Simulation summary

Q: What does DFT (r2SCAN) give for a neutral zinc vacancy defect (Vac_Zn) (site 2 of 2) in MgCdZn4O6 (P3, trigonal) (36-atom cell)?
A: The average nearest-neighbor outward relaxation at the defect site is 0.152 angstrom and the largest atomic shift in the host crystal is 0.205 angstrom.

Task: estimate the hybrid DFT (HSE06) result for zinc substituting for cadmium (Zn_Cd) in MgCdSeTe (R3m, rhombohedral) (12.5% Zn).
Answer: lattice parameter a 4.418 angstrom, c lattice constant 21.64 angstrom, mean dopant–neighbour distance over the 4 closest atoms 2.612 angstrom and volume change per atom -1.268 %